an O vacancy near the interface of amorphous La2O3 on amorphous SiO2, 1.6 Å into the amorphous SiO2 from interface 1
functional: HISS
remark: one site in one model; a metastable level in HSE06; the defect moves or rebonds away from this site; a nearby site is lower; a lower state of another sort isn't counted; the same calculation in HSE06 missed its lab check
(+2/+1) charge transition level above the VBM of amorphous La2O3: 4.88 eV

O vacancy near the amorphous La2O3/amorphous HfO2 interface, d = 4.5 Å from interface 2 into a-La2O3, local coordination 4 × La
functional: TASK
remark: one site in one model; the glass itself may hold the carrier; the same calculation in HSE06 missed its lab check
(+1/0) charge transition level above the VBM of amorphous La2O3: 4.06 eV